Calculated properties

Formula, Space group, Case, Theory, Remark, Result, observed
Mg2YSbO6, "R3, rhombohedral", -, LAK, doubtful, harmonic mean of the directional hole effective masses 3.960 m_0, -
AgSnTlS3, Cmcm, +1.6% biaxial strain in the (001) plane, DFT-LDA, -, absorption edge at α = 10 μm⁻¹ 1.485 eV; reflectivity at 589 nm 44.58 %; n at 589 nm 4.620; n at 193 nm 1.414; 193 nm extinction coefficient 1.783, -
SrY2H8, P4/mmm, -, vdW-DF-C09, -, compression modulus 42 GPa, -
C2H6Cl5TaTe, "Cmc2_1, orthorhombic", -, r2SCAN+D3(BJ), -, first-shell H bond distance (max.) 1.087 Å, -
Ba2PtFeZn6, "Fm-3m, cubic", -, TASK, doubtful, density of electronic states g(E) within roughly 0.2 eV on either side of the Fermi level 0.456 states/eV per atom, -
RbKBrI, P4/mmm, +0.8% biaxial strain in the (110) plane, PET-OMat-S+D3(BJ) (machine-learned potential), -, total energy per atom referenced to zero strain 0.593 meV atom⁻¹; average in-plane stress (tensile positive) 0.269 GPa, -
ZnAs2Te, R3m, -, PET-OMAD-S+D3(BJ) (machine-learned potential), -, minimum optical phonon frequency ω_min at the Γ point (imaginary modes negative) 54.58 cm^-1, -
GeH3BCl5NSi, "P2_1/m, monoclinic", -, MACE-MPA-0+D3(BJ) (machine-learned potential), -, atomic volume 19.5 A^3/atom, -
Fe2MnPdNi4, "P4/mmm, tetragonal", -, GGA-PBEsol, -, stiffness matrix element C44 132.1 GPa; Hill-averaged Poisson ratio 0.296; longitudinal sound velocity v_l (polycrystalline) 5.777 km s⁻¹; S-wave velocity of the polycrystalline material 3.108 km s⁻¹; θ_D from the mean sound velocity 459.3 K, -
C15H30InN3O3S3, "P-1, triclinic", -, HSE06+D3, doubtful: the cell isn't fully relaxed, computed minimum direct band gap 5.002 eV; harmonic mean of the directional hole effective masses 4.780 m_0, -
CsKMoOF5, Imm2, -1% biaxial strain in the (010) plane, HSE, -, computed energy band gap 3.39 eV, -
MgCd2Hg2Se5, "C2/m, monoclinic", -, OFR2, -, density of electronic states g(E) within roughly 0.2 eV on either side of the Fermi level 0.339 states/eV per atom, -
Ca5In4Al, P4/mmm, -, M06-SX, -, computed energy band gap 0.00 eV, -
ZnBrI, "P6_3mc, hexagonal", at p = 4 GPa, rev-vdW-DF2, -, mass density 5.920 g/cm³; mean nearest-neighbor separation 2.679 Å; average nearest-neighbor distance at the 6-coordinate Zn site 2.697 Å, -
Mn2Hf2CSi2, "I4/mmm, tetragonal", nonmagnetic calculation, r²SCAN, -, atomic volume 13.6 A^3/atom, -
Sc2V2O7, C2/m, spins ferromagnetic, SCAN, -, computed energy band gap 0.48 eV, -
stannite-type copper zinc germanium selenide, -, -, CAM-B3LYP, -, computed energy band gap 3.41 eV, Cu2ZnGeSe4 (phase not stated): band gap 1.63 eV (direct)
In3GaTa4O16, "C2, monoclinic", -, MS2, -, harmonic mean of the directional hole effective masses 2.125 m_0, -
GeSeS, P2/m, -, r²SCAN, -, average nearest-neighbor distance at the 6-coordinate Ge site 2.785 Å, -
chalcopyrite silver aluminum selenide, "I-42d, tetragonal", +1% biaxial (001) strain at constant perpendicular cell length, AM05, -, total energy per atom referenced to zero strain 1.839 meV atom⁻¹; average in-plane stress (tensile positive) 1.216 GPa, -
Cs2GeI4, "I4/mmm, tetragonal", -, GW (G₀W₀@HSE06), -, computed energy band gap 1.76 eV, -
MgWN2, P63/mmc, +2% biaxial strain in the (0001) plane, HSE, -, computed minimum direct band gap 2.348 eV; harmonic mean of the directional hole effective masses 0.347 m_0; total energy per atom referenced to zero strain 18.11 meV atom⁻¹; average in-plane stress (tensile positive) 14.73 GPa, -
BiSF, P63mc, -, GLLB-SC, -, effective mass of electrons 0.63 m_0, -
Cs2PbCl2At2, "I4/mmm, tetragonal", -, r²SCAN, -, atomic volume 45.6 A^3/atom, -